Calculated properties

With LDA, we obtain for Sn3Sb4 (I-43d) (at 3 GPa) (remark: doubtful: it includes the strain energy of another functional's geometry) a ΔH relative to P63/m of -29.65 meV per atom. With LDA, we obtain for Sn₃N₄ (tritin tetranitride) (I-43d) (pressurized to 20 GPa) (remark: doubtful: it includes the strain energy of another functional's geometry) a ΔH relative to P63/m of -312.0 meV per atom. With rSCAN, we obtain for cubic trisilicon tetranitride (pressurized to 15 GPa) (remark: doubtful: it includes the strain energy of another functional's geometry) a ΔH relative to P63/m of -25.59 meV per atom.